Rb2KRuOF5 [I4mm] by r2SCAN → average net Bader charge per Rb atom 0.91 e, average net Bader charge per K atom 0.88 e, average net Bader charge per Ru atom 1.98 e, average net Bader charge per O atom -0.93 e, average net Bader charge per F atom -0.75 e
orthorhombic Y6Rh5Ga [Immm] by r2SCAN (remark: metallic, and in good metals electrons carry most of the heat) → K/G 2.87, longitudinal sound velocity 4.54 km s⁻¹, shear wave velocity 2.21 km s⁻¹, average speed of sound 2.49 km s⁻¹, Debye characteristic temperature 271 K, minimum lattice thermal conductivity κ_min 0.67 W/m·K
Fr2Gd4Cu4S9 [C2/m] by r2SCAN → Weiss temperature θ_W -16 K
Ni3AuSi6 [R-3m] by r2SCAN → N_3d(E_F) of Ni in states/(eV·Ni atom) 0.11, N_5d(E_F) of Au in states/(eV·Au atom) 0.077, N_3p(E_F) of Si in states/(eV·Si atom) 0.12
triclinic CuCoV4O12 [P1] by r2SCAN+U → bulk modulus 69 GPa
orthorhombic Ba2AuHfSe5 [Cmc21] by r2SCAN+rVV10 → ρλ along the worst axis 727 ×10⁻¹⁶ Ω m²
tetragonal La2MgAg3Zn4 [P-4m2] by r2SCAN → CIE L* 83, a* value -3, CIE 1976 b* coordinate 9, CIELAB chroma C* 10
Sr2Zn6Ge3 [P-62m] by r2SCAN → 450 nm reflectance 57 %, 550 nm reflectance 52 %, 633 nm reflectance 48 %, 650 nm reflectance 47 %
monoclinic CaWF5 [C2/c] by r2SCAN+U → Weiss temperature θ_W -7.8 K
monoclinic TaPt5 [C2/m] by r2SCAN → C46 4.6 GPa
monoclinic Y4US7 [Cm] by r2SCAN → volume per atom 23 Å³ per atom
Hf3Fe8Zn [R3m] by r2SCAN → ρλ along the worst axis 20.7 ×10⁻¹⁶ Ω m², spin polarization of the current 44 %
monoclinic C15H8F3NO2 [Cc] by r2SCAN+rVV10 → average net Bader charge per C atom 0.33 e, average net Bader charge per H atom 0.09 e, average net Bader charge per O atom -1.20 e, average net Bader charge per N atom -1.29 e, average net Bader charge per F atom -0.68 e
La3Ru2Ge4 [C2/m] by r2SCAN → density of states at the Fermi level 0.54 per eV per atom
monoclinic Tl8HgO4 [C2/m] by r2SCAN+rVV10 → DOS at the Fermi level (SOC included) 0.015 per eV per atom
monoclinic C6H7Br2NO [P21/c] by r2SCAN+rVV10 shifted to the HSE06 gap → optical absorption edge at 1 μm⁻¹ (direct transitions only) 5.39 eV, calculated E_onset − E_g 0.26 eV, optical absorption edge at 10 μm⁻¹ (direct transitions only) 6.08 eV, α_direct at λ = 589 nm 0.00 per μm, ideal solar cell efficiency for a 0.5 μm thick absorber with direct absorption only 0.0 %
tetragonal Fe4Ni15Ir [P4/mmm] by r2SCAN → ρλ along the worst axis 13.6 ×10⁻¹⁶ Ω m², spin polarization of the current 70 %
monoclinic Ti5TaC3 [C2/m] by r2SCAN → C44 103 GPa, C55 153 GPa, C66 97.9 GPa, C15 -9.9 GPa, C25 9.9 GPa, C35 -1.5 GPa
Ba2MgNpS5 [Cmc21] by r2SCAN+rVV10 → VB1–VB2 splitting in the spin channel of the VBM 0.00 eV
cubic NiRuAs [F-43m] by r2SCAN → calculated E_gap 0.0 eV
monoclinic ordered AgTe0.5S1.5 [C2/c] by r2SCAN → occupied S 3p band centre relative to E_F -3.62 eV
triclinic FePd8Au3 [P-1] by r2SCAN → magnetic moment 0.4 μB per atom
monoclinic KAgCd2Br6 [C2/c] by r2SCAN+rVV10 → number of 4p electrons per bromine atom in filled states 5.6, band center ε_4p − E_VBM of occupied Br states -1.92 eV
triclinic BaAg2SiSeS3 [P1] by r2SCAN + SOC → magnitude of the valence-band spin splitting 0.00 meV, valence-band linear Rashba/Dresselhaus spin-splitting coefficient 0.05 eV Å, conduction band spin-splitting energy 0.00 meV